Relaxed structures from a DFT study of interstitial Be at the B core of the 30° Shockley partial in BAs (F-43m)

They can include metastable forms and reference structures, such as a clean host or a free molecule. Learned potentials proposed many of the starting structures, and made any amorphous part.

The defect in the dipole's cell (As288B288Be, charge +1, net moment 1 μB), relaxed in r2SCAN:
577
Lattice="18.0959 -16.6167 0.8433 17.1672 16.6167 -0.6945 0 0 13.5337" pbc="T T T"
As 10.559 7.951 -0.263
B 12.535 8.633 -0.159
B 24.259 8.634 -0.211
B 14.577 3.105 -0.059
B 20.435 3.114 -0.058
As 14.528 5.177 -0.112
As 20.394 5.181 -0.098
B 16.484 5.866 -0.091
B 22.333 5.879 -0.144
As 16.468 7.937 -0.099
As 22.318 7.939 -0.148
B 18.423 8.625 -0.097
As 12.56 10.716 -0.13
As 18.431 10.696 -0.069
B 14.536 11.397 -0.071
B 20.382 11.383 -0.091
As 18.501 2.416 -0.028
As 14.592 13.472 0.005
As 20.409 13.454 -0.034
B 16.562 14.169 0.019
B 12.798 0.333 0.074
As 10.905 -0.386 0.151
As 26.58 -3.051 0.289
B 10.94 -2.472 0.255
B 9.053 -5.304 0.402
As 9.055 -3.283 0.398
As 7.093 -5.939 0.5
B 26.664 -5.155 0.479
B 5.181 -2.474 0.612
As 5.231 -0.371 0.746
B 3.348 0.354 0.833
B 28.731 -2.37 0.898
As 34.781 -0.353 0.982
B 32.863 0.357 1.034
As 3.55 2.438 1.011
B 5.555 3.115 1.084
As 28.916 -0.278 1.187
As 5.598 5.195 1.157
B 29.111 3.163 1.301
As 29.134 5.222 1.325
B 7.584 5.86 1.319
B 25.251 5.905 1.441
B 9.574 8.666 1.39
As 9.649 2.366 1.499
As 27.174 2.493 1.481
As 11.566 5.171 1.497
As 23.316 5.199 1.535
As 13.523 7.943 1.549
As 25.241 7.956 1.451
B 25.308 -2.236 1.643
As 25.274 -0.203 1.646
As 21.423 2.427 1.633
B 11.608 3.092 1.564
B 23.347 3.135 1.567
As 17.469 5.175 1.609
B 13.532 5.865 1.561
B 19.415 5.866 1.597
As 19.397 7.933 1.59
B 15.488 8.629 1.59
B 21.344 8.622 1.558
As 15.505 10.704 1.621
As 21.345 10.683 1.58
B 17.467 11.394 1.635
As 8.096 -0.564 1.748
As 19.584 -0.346 1.747
B 21.513 0.358 1.708
As 15.572 2.413 1.658
B 17.515 3.106 1.654
As 17.511 13.468 1.7
B 19.466 14.164 1.685
As 13.744 -0.361 1.8
B 9.905 0.314 1.808
B 15.673 0.342 1.764
As 15.797 -14.171 1.861
B 17.755 -13.472 1.85
As 17.799 -11.401 1.909
B 19.762 -10.711 1.924
As 19.777 -8.636 1.947
B 15.863 -7.948 1.945
As 15.846 -5.88 1.931
B 17.791 -5.185 1.916
As 11.912 -3.145 1.949
As 17.739 -3.114 1.864
As 23.545 -3.096 1.899
B 13.835 -2.433 1.882
B 19.679 -2.418 1.853
B 13.912 -10.707 1.96
As 13.916 -8.642 1.977
B 21.741 -7.948 1.987
As 21.726 -5.871 1.964
B 11.945 -5.213 1.99
B 23.69 -5.169 2.021
As 25.7 -8.654 2.137
B 10.023 -7.984 2.078
As 10.016 -5.934 2.086
B 8.072 -2.571 2.08
Be 27.069 -1.765 2.106
As 27.696 -5.846 2.215
B 6.121 -5.256 2.216
B 27.146 0.501 2.187
As 6.133 -3.203 2.254
B 29.692 -5.201 2.399
B 6.35 0.318 2.414
As 29.789 -3.129 2.537
As 2.39 -0.359 2.508
B 31.765 -2.439 2.56
B 0.473 0.353 2.56
As 31.924 -0.353 2.719
B 30.046 0.357 2.827
As 6.558 2.388 2.769
As 30.088 2.456 2.942
B 28.168 5.914 3.037
B 8.579 3.031 3.094
B 26.207 3.262 3.134
As 8.581 5.142 3.057
As 26.21 5.276 3.126
As 10.561 7.954 3.123
B 10.557 5.855 3.152
B 22.34 5.876 3.24
As 22.321 7.937 3.236
B 12.538 8.633 3.229
B 24.267 8.624 3.171
As 12.618 2.402 3.304
As 24.314 2.464 3.266
B 14.571 3.103 3.327
B 20.444 3.111 3.327
As 14.525 5.175 3.273
As 20.4 5.179 3.286
B 16.482 5.865 3.293
As 16.468 7.937 3.285
B 18.423 8.626 3.287
As 12.564 10.715 3.264
As 18.434 10.698 3.314
B 14.539 11.398 3.321
B 20.388 11.386 3.291
As 20.424 13.459 3.346
As 22.453 -0.333 3.439
B 18.605 0.345 3.435
B 24.338 0.374 3.379
As 18.509 2.415 3.355
As 14.602 13.473 3.411
B 16.565 14.169 3.417
As 18.708 -14.173 3.531
B 16.755 -2.422 3.545
As 16.674 -0.351 3.46
B 12.739 0.333 3.479
B 14.856 -13.464 3.582
B 20.684 -13.473 3.553
As 14.882 -11.396 3.633
As 20.737 -11.399 3.617
B 16.833 -10.706 3.611
As 16.841 -8.636 3.632
B 18.796 -7.946 3.634
As 18.779 -5.875 3.618
B 14.866 -5.192 3.623
B 20.733 -5.183 3.637
As 14.822 -3.123 3.575
As 20.676 -3.111 3.575
B 10.925 -2.46 3.642
B 22.619 -2.399 3.591
As 10.808 -0.394 3.555
B 22.716 -10.716 3.678
As 11.004 -8.656 3.744
As 22.74 -8.629 3.696
B 12.943 -7.955 3.68
As 12.929 -5.893 3.67
B 24.719 -7.933 3.791
As 24.733 -5.826 3.753
B 9.028 -5.241 3.791
As 9.015 -3.173 3.79
As 7.091 -5.935 3.884
B 26.741 -5.138 3.87
As 26.934 -3.046 3.923
B 5.21 -2.478 3.992
B 27.226 0.518 4.011
As 5.346 -0.39 4.103
B 3.419 0.345 4.188
B 28.895 -2.42 4.277
As 34.764 -0.353 4.394
As 3.563 2.432 4.385
As 29.014 -0.326 4.467
B 32.843 0.355 4.452
B 5.561 3.109 4.456
As 5.603 5.192 4.534
As 27.215 2.494 4.712
B 29.133 3.186 4.654
As 29.144 5.234 4.699
B 7.586 5.859 4.7
B 25.251 5.906 4.85
B 9.578 8.657 4.786
As 9.622 2.357 4.888
B 11.595 3.083 4.949
As 11.56 5.166 4.882
As 23.316 5.197 4.926
B 13.529 5.86 4.946
As 13.523 7.938 4.934
As 25.241 7.956 4.85
B 21.342 8.62 4.94
As 25.517 -0.294 4.986
As 15.575 2.413 5.038
As 21.422 2.424 5.028
B 17.517 3.106 5.035
B 23.347 3.131 4.965
As 17.469 5.176 4.992
B 19.415 5.866 4.978
As 19.396 7.932 4.972
B 15.489 8.625 4.975
As 15.509 10.7 5.007
As 21.341 10.681 4.965
B 17.471 11.392 5.019
B 15.683 0.342 5.134
B 21.503 0.353 5.124
As 17.521 13.466 5.086
B 19.476 14.163 5.067
B 17.752 -13.47 5.24
B 19.683 -2.419 5.244
As 13.761 -0.361 5.163
As 19.579 -0.347 5.152
B 9.796 0.301 5.246
As 15.793 -14.17 5.256
As 17.799 -11.399 5.294
B 13.918 -10.698 5.341
B 19.763 -10.707 5.309
As 19.782 -8.632 5.33
B 15.865 -7.945 5.328
As 15.847 -5.878 5.315
As 21.745 -5.862 5.346
B 17.792 -5.184 5.301
As 11.915 -3.146 5.324
As 17.742 -3.114 5.25
As 23.703 -3.081 5.305
B 13.838 -2.433 5.26
As 13.92 -8.637 5.36
B 10.024 -7.986 5.45
B 21.748 -7.942 5.37
As 10.018 -5.937 5.449
B 11.947 -5.214 5.367
B 23.714 -5.16 5.403
B 25.687 -2.346 5.367
As 25.702 -8.654 5.52
B 8.044 -2.564 5.548
As 27.701 -5.862 5.614
B 6.115 -5.261 5.603
As 6.118 -3.211 5.654
B 29.69 -5.198 5.8
As 29.797 -3.118 5.944
As 8.035 -0.56 5.912
As 2.423 -0.359 5.871
B 6.235 0.336 5.855
B 0.507 0.353 5.928
B 31.756 -2.435 5.974
As 31.828 -0.34 6.135
B 29.878 0.392 6.227
As 6.531 2.399 6.164
As 30.041 2.469 6.328
As 8.575 5.143 6.443
B 28.174 5.907 6.418
B 8.568 3.036 6.481
B 26.268 3.109 6.504
As 26.243 5.195 6.503
B 10.556 5.851 6.54
As 10.561 7.946 6.509
As 24.345 2.441 6.639
B 22.334 5.877 6.623
As 22.318 7.938 6.618
B 12.538 8.628 6.614
B 24.259 8.633 6.553
As 12.564 10.707 6.648
B 24.506 0.382 6.713
As 12.627 2.404 6.683
As 18.503 2.415 6.739
B 14.576 3.106 6.708
B 20.437 3.113 6.71
As 14.527 5.177 6.656
As 20.395 5.18 6.669
B 16.483 5.866 6.677
As 16.468 7.937 6.67
B 18.423 8.625 6.671
As 18.431 10.696 6.7
B 14.54 11.395 6.704
B 20.382 11.384 6.677
As 20.41 13.455 6.736
As 16.656 -0.352 6.846
As 22.554 -0.336 6.799
B 12.796 0.334 6.84
B 18.584 0.344 6.822
As 14.613 13.47 6.793
B 16.574 14.168 6.802
As 18.718 -14.173 6.911
B 20.691 -13.476 6.931
As 20.703 -3.106 6.948
B 16.749 -2.423 6.928
As 10.904 -0.386 6.917
B 14.833 -13.467 6.97
As 14.876 -11.397 7.017
As 20.74 -11.402 6.998
B 16.829 -10.707 6.995
As 16.842 -8.635 7.015
B 18.798 -7.944 7.017
As 18.786 -5.872 6.999
B 14.862 -5.191 7.006
B 20.743 -5.179 7.016
As 14.816 -3.121 6.959
B 10.938 -2.472 7.021
B 22.664 -2.405 6.956
B 22.716 -10.723 7.059
As 10.998 -8.653 7.128
As 22.737 -8.637 7.078
B 12.941 -7.955 7.064
As 12.924 -5.892 7.053
As 24.716 -5.849 7.137
B 24.71 -7.947 7.175
B 9.053 -5.305 7.168
B 26.691 -5.128 7.24
As 9.053 -3.284 7.164
As 26.704 -3.014 7.187
As 7.092 -5.939 7.265
B 5.181 -2.474 7.38
As 5.231 -0.371 7.513
B 28.734 -2.375 7.581
B 3.348 0.354 7.602
As 34.786 -0.354 7.754
B 32.87 0.357 7.805
As 3.55 2.437 7.778
As 28.868 -0.295 7.94
B 5.554 3.114 7.851
As 5.597 5.193 7.923
B 29.116 3.187 8.066
As 29.14 5.235 8.091
B 7.582 5.857 8.086
As 27.183 2.522 8.247
B 25.25 5.91 8.204
As 25.24 7.958 8.214
B 9.569 8.661 8.162
As 9.648 2.366 8.265
B 11.608 3.091 8.331
B 23.353 3.132 8.331
As 11.566 5.17 8.266
As 23.318 5.197 8.298
B 13.531 5.864 8.331
As 13.522 7.942 8.321
B 21.344 8.623 8.322
As 21.345 10.684 8.346
As 15.571 2.413 8.424
As 21.428 2.424 8.398
B 17.514 3.106 8.419
As 17.468 5.176 8.376
B 19.414 5.867 8.362
As 19.398 7.933 8.356
B 15.488 8.628 8.361
As 15.503 10.702 8.394
B 17.466 11.393 8.406
As 8.096 -0.565 8.515
As 19.591 -0.347 8.511
As 25.398 -0.289 8.493
B 15.671 0.343 8.529
B 21.522 0.353 8.473
As 17.513 13.467 8.477
B 19.467 14.163 8.459
As 15.799 -14.17 8.63
B 17.756 -13.471 8.618
As 17.745 -3.113 8.626
B 13.832 -2.433 8.647
B 19.69 -2.418 8.614
As 13.743 -0.361 8.565
B 9.905 0.314 8.575
As 17.801 -11.4 8.676
B 13.916 -10.698 8.727
B 19.763 -10.71 8.691
As 13.92 -8.636 8.743
As 19.78 -8.635 8.713
B 15.866 -7.944 8.71
As 15.848 -5.877 8.696
As 21.736 -5.869 8.73
B 17.794 -5.184 8.68
As 11.91 -3.145 8.714
As 23.663 -3.09 8.705
B 10.023 -7.982 8.844
B 21.744 -7.947 8.753
B 11.944 -5.212 8.756
B 23.699 -5.169 8.789
B 8.073 -2.571 8.847
B 25.616 -2.351 8.763
As 25.697 -8.658 8.904
As 10.016 -5.933 8.852
B 27.17 0.57 8.93
As 27.683 -5.854 8.98
B 6.122 -5.256 8.982
As 6.134 -3.203 9.021
B 29.671 -5.196 9.164
B 6.35 0.317 9.181
As 29.716 -3.116 9.26
B 31.721 -2.44 9.322
As 2.391 -0.359 9.278
B 0.473 0.352 9.329
As 31.912 -0.354 9.48
As 6.557 2.387 9.536
B 30.034 0.351 9.557
As 30.084 2.455 9.699
As 8.579 5.14 9.824
B 28.168 5.922 9.802
B 8.579 3.03 9.861
B 26.204 3.288 9.894
As 26.206 5.291 9.893
B 10.555 5.854 9.921
As 10.555 7.952 9.89
B 24.267 8.624 9.937
As 24.317 2.469 10.024
As 14.525 5.174 10.04
As 20.399 5.181 10.05
B 22.338 5.882 10
As 22.32 7.941 9.999
B 12.53 8.638 9.998
As 12.545 10.725 10.028
B 24.344 0.381 10.118
As 12.618 2.401 10.071
As 18.507 2.416 10.119
B 14.571 3.102 10.094
B 20.441 3.113 10.087
B 16.482 5.864 10.06
As 16.469 7.936 10.053
B 18.424 8.625 10.054
As 18.436 10.697 10.082
B 14.524 11.4 10.089
B 20.389 11.386 10.059
As 20.427 13.458 10.115
As 16.671 -0.35 10.223
As 22.462 -0.331 10.2
B 12.738 0.332 10.245
B 18.602 0.346 10.195
As 14.563 13.474 10.171
B 16.542 14.169 10.185
As 18.707 -14.174 10.298
B 14.852 -13.463 10.348
B 20.682 -13.475 10.32
As 14.819 -3.122 10.338
As 20.675 -3.111 10.331
B 16.751 -2.422 10.304
B 22.618 -2.402 10.339
As 10.808 -0.394 10.322
As 14.882 -11.395 10.398
As 20.735 -11.402 10.384
B 16.832 -10.706 10.378
B 22.711 -10.722 10.445
As 16.841 -8.636 10.398
B 12.944 -7.952 10.446
B 18.795 -7.946 10.4
As 12.929 -5.891 10.436
As 18.778 -5.875 10.382
B 14.866 -5.19 10.388
B 20.731 -5.183 10.398
B 10.926 -2.46 10.409
As 11.004 -8.651 10.511
As 22.732 -8.638 10.463
As 24.708 -5.853 10.518
As 26.692 -3.025 10.529
B 24.706 -7.95 10.559
B 9.029 -5.241 10.558
B 26.682 -5.133 10.616
As 9.016 -3.173 10.557
As 7.092 -5.935 10.651
B 5.213 -2.478 10.761
B 27.223 0.569 10.753
B 28.725 -2.389 10.939
As 5.346 -0.391 10.871
B 3.419 0.344 10.956
As 34.756 -0.354 11.161
As 28.977 -0.318 11.189
B 32.834 0.353 11.211
As 3.563 2.43 11.153
B 5.561 3.107 11.223
As 5.6 5.189 11.301
B 29.131 3.194 11.413
As 27.209 2.516 11.473
As 29.145 5.238 11.463
B 7.583 5.854 11.468
B 9.564 8.66 11.547
As 11.56 5.165 11.649
B 25.248 5.912 11.618
As 25.24 7.96 11.62
As 25.5 -0.256 11.734
As 9.622 2.356 11.656
B 11.595 3.082 11.716
B 23.334 3.156 11.708
As 23.31 5.211 11.685
B 13.528 5.861 11.712
B 19.416 5.866 11.744
As 13.521 7.94 11.699
As 19.397 7.932 11.739
B 15.487 8.626 11.74
B 21.343 8.62 11.707
As 21.343 10.68 11.732
As 15.575 2.413 11.805
As 21.416 2.431 11.786
B 17.517 3.106 11.801
As 17.47 5.175 11.758
As 15.505 10.701 11.77
B 17.468 11.392 11.784
As 17.515 13.466 11.847
B 19.472 14.163 11.83
As 13.761 -0.361 11.93
As 19.568 -0.345 11.91
B 15.683 0.342 11.899
B 21.488 0.36 11.872
As 15.789 -14.172 12.019
B 17.749 -13.472 12.007
As 17.729 -3.114 12.007
B 13.838 -2.433 12.025
B 19.661 -2.417 11.993
B 9.796 0.301 12.013
As 17.797 -11.4 12.061
B 13.918 -10.696 12.106
B 19.76 -10.71 12.076
As 13.92 -8.635 12.126
As 19.776 -8.635 12.097
B 15.865 -7.945 12.094
B 21.742 -7.946 12.137
As 15.845 -5.878 12.081
As 21.73 -5.867 12.112
B 11.947 -5.213 12.134
B 17.789 -5.185 12.065
As 11.916 -3.146 12.091
As 23.633 -3.08 12.071
B 25.582 -2.316 12.058
B 10.024 -7.984 12.218
As 10.018 -5.936 12.217
B 23.694 -5.164 12.165
As 25.693 -8.661 12.287
B 8.046 -2.564 12.315
As 27.671 -5.855 12.364
B 6.117 -5.262 12.371
As 6.121 -3.212 12.421
B 29.652 -5.189 12.561
As 2.421 -0.36 12.637
B 6.236 0.336 12.622
As 29.668 -3.103 12.668
B 31.683 -2.433 12.724
As 8.036 -0.56 12.68
B 0.503 0.353 12.692
As 31.814 -0.343 12.893
B 29.867 0.389 12.947
As 6.532 2.399 12.931
As 30.032 2.466 13.084
B 8.569 3.035 13.249
As 8.575 5.142 13.21
B 28.174 5.905 13.185
B 26.263 3.106 13.265
As 26.243 5.196 13.274
B 10.555 5.853 13.304
B 24.45 0.452 13.409
As 24.32 2.485 13.38
As 12.628 2.403 13.45
As 16.654 -0.352 13.613
As 22.517 -0.325 13.55
B 18.582 0.345 13.587
As 18.717 -14.174 13.676
B 14.829 -13.472 13.734
B 20.69 -13.477 13.698
As 14.815 -3.122 13.726
As 20.648 -3.106 13.698
B 16.748 -2.423 13.694
B 22.576 -2.403 13.699
As 14.872 -11.401 13.782
As 20.737 -11.404 13.765
B 16.826 -10.71 13.762
B 22.713 -10.726 13.826
As 16.838 -8.639 13.782
As 22.73 -8.641 13.845
B 12.941 -7.956 13.831
B 18.793 -7.947 13.784
As 12.924 -5.892 13.821
As 18.776 -5.876 13.766
B 14.862 -5.191 13.773
B 20.729 -5.181 13.781
As 10.998 -8.654 13.896
B 24.703 -7.955 13.943
As 24.691 -5.859 13.902
